Calculated properties

crystal, space group, system, theory, result
Mg3SSe2, Immm, at 10 GPa, DFT-r2SCAN, maximum first-shell S–neighbour separation r_max 2.591 Å; (V − V0)/V0 -10.60 %
orthorhombic Ga2SSe2, Imm2, -, DFT-r2SCAN, maximum first-shell S–neighbour separation r_max 2.214 Å
monoclinic Ga2S2Te, Cc, "uniaxial strain ∥ [100]: +3%, transverse dimensions constant", DFT-HSE06, maximum first-shell S–neighbour separation r_max 2.384 Å
triclinic BaAg2GeSSe3, P1, uniaxial [100] strain of -1%, DFT-HSE06, maximum first-shell S–neighbour separation r_max 2.778 Å; mean transverse normal strain 0.295 %